1. HfTa3Nb4 (P4/mmm): HSE06 hybrid DFT formation enthalpy 0.1 eV atom⁻¹
2. Re<sub>2</sub>GaC (R3m): r2SCAN+rVV10 formation enthalpy 0.3 eV atom⁻¹
3. SrLaAu<sub>2</sub>Sb<sub>2</sub> (P-3m1): GGA-PBEsol formation enthalpy -0.9 eV atom⁻¹
4. Cs2KYCl6 (Fm-3m): HSE06 hybrid DFT (remark: doubtful: it includes the strain energy of another functional's geometry) formation enthalpy -2.3 eV atom⁻¹